DFT results

| Crystal | Symmetry | Theory | Formation energy [eV/atom] |
|---|---|---|---|
| Ta3Co3C | Fd-3m, #227 | DFT (r2SCAN) | -0.3 |
| Rb3Na2GaF9 | P-3m1, #164 | DFT (r2SCAN) | -2.8 |
| NiPaF6 | Fm-3m | r2SCAN+U | -3.4 |
| ScMgSi | I4/mmm | DFT (r2SCAN) | -0.5 |
| ZrZnAl | P-6m2, #187 | DFT (r2SCAN) | -0.5 |
| Ca2PaScP4 | P2/m, #10 | DFT (r2SCAN) | -1.5 |
| C6H12N10O3 | P-1, #2 | r2SCAN+rVV10 | -0.3 |
| Ti2Ni4Cu3 | P-3m1, #164 | DFT (r2SCAN) | -0.2 |
| SrEuW4O12 | Pmm2 | r2SCAN+U | -2.5 |
| MnCmOTe2 | C2/m | DFT (r2SCAN) | -1.7 |
| Fe2Pt | C2/m, #12 | DFT (r2SCAN) | -0.2 |
| Pd2Au6Al | C2/m, #12 | DFT (r2SCAN) | -0.2 |
| C4H32Ca3O26P2 | P-1, #2 | r2SCAN+rVV10 | -1.4 |
| Cs2Sr2PuO6 | C2/m, #12 | DFT (r2SCAN) | -2.6 |
| NbVF6 | P-1, #2 | r2SCAN+U | -3.2 |
| La3Zn2Al7 | R-3m, #166 | DFT (r2SCAN) | -0.5 |
| RhPd5Pt6 | Immm, #71 | DFT (r2SCAN) | 0.0 |
| RbLi2YCl6 | R-3, #148 | r2SCAN+rVV10 | -2.4 |
| Sc4Rh5In | P4/mmm | DFT (r2SCAN) | -1.0 |
| C15H10BrHgI2N3O | P2_1/m, #11 | r2SCAN+rVV10 | -0.1 |
| Sc6RuPd | I4/mmm, #139 | DFT (r2SCAN) | -0.4 |
| Zr4Se5S | C2/m | DFT (r2SCAN) | -1.6 |
| Ca3Ga4Si2 | C2/m, #12 | DFT (r2SCAN) | -0.6 |
| Mg6PdCu | I4/mmm | DFT (r2SCAN) | -0.2 |
| Hf3Ni2Cu3 | P-62m | DFT (r2SCAN) | -0.3 |
| Ba2RhIrGa6 | C2/m, #12 | DFT (r2SCAN) | -0.6 |
| Na3O(OH) | Ima2, #46 | DFT (r2SCAN) | -1.3 |
| ordered Hf0.75Ti0.25Rh | P4/mmm, #123 | DFT (r2SCAN) | -0.8 |
| ScHf3Ir4 | Pmmm, #47 | DFT (r2SCAN) | -1.0 |
| Pd3AuZn8 | C2/m, #12 | DFT (r2SCAN) | -0.3 |
| Sc6CuAs2 | P-62m, #189 | DFT (r2SCAN) | -0.8 |
| La2RuRh4B4 | Fmmm, #69 | DFT (r2SCAN) | -0.7 |